DFT results

When substitutional tungsten on the niobium site (next to 8 Nb) in Nb3Rh (space group P4/mmm) (1 in 24) is calculated with SevenNet-0 (machine-learned potential), the substitution energy E_sub is -0.01 eV. When a neutral antimony-on-arsenic antisite defect (site 1 of 2) in Ga6P3As2Sb (space group Pm) (24-atom cell, from the pure elements) is calculated with AM05 (remark: doubtful: it includes the strain energy of another functional's geometry), the formation energy E_f is 0.58 eV. When Mg3Hf2 (space group R-3m) is calculated with r2SCAN+SOC, the density of states within about 0.4 eV of the Fermi energy is 0.587 states/eV per atom. We ran HISS on the neutral carbon self-interstitial in TaTi3C4 (space group Pm-3m) (32-atom cell) and found that its density of states within about 0.4 eV of the Fermi energy is 0.179 states/eV per atom. When substitutional niobium on the tantalum site in TaVMo6 (space group P4/mmm) (1 in 4) is calculated with r2SCAN+SOC, the substitution energy E_sub is 0.15 eV. We ran LDA on In substituting for Sn in Sn2Si3C2Ge3 (space group C2) (1 in 6) (remark: doubtful: it includes the strain energy of another functional's geometry) and found that its substitution energy E_sub is 0.33 eV. We ran BEEF-vdW on the (10-11) Sr4In2Ga surface (space group R-3m) (9.5 Å film) and found that its density of states within about 0.2 eV of the Fermi energy is 1.326 states/eV per atom. When the (110) IrRhAl2 surface (space group Fm-3m) (6.3 Å film) is calculated with r2SCAN+SOC, the E_vac − EF is 4.93 eV.